First-principles data

| compound | symmetry | system | functional | result |
|---|---|---|---|---|
| triclinic Al2ZnTeSe3 | P1, #1 | free holes | HSE06+SOC | thermoelectric power (TEP) at 600 K with doping of 1e+18 per cubic centimetre 671 uV/K; thermoelectric power (TEP) at 600 K with doping of 1e+19 per cubic centimetre 474 uV/K; thermoelectric power (TEP) at 600 K with doping of 1e+20 per cubic centimetre 283 uV/K; thermoelectric power (TEP) at 600 K with doping of 1e+21 per cubic centimetre 114 uV/K |
| hexagonal Al3Hf4 | P6/mmm, #191 | - | PBEsol+SOC | Drude plasma energy 3.5 eV; root mean square electron velocity on the Fermi surface 0.48 ×10⁶ m/s; logarithmic moment ω_ln of the Eliashberg function 15 meV; coupling-weighted RMS phonon energy 18 meV; λ⟨(ħω)²⟩ 78 meV²; phonon energy at which the cumulative electron-phonon coupling λ(ω) reaches half its total 14 meV |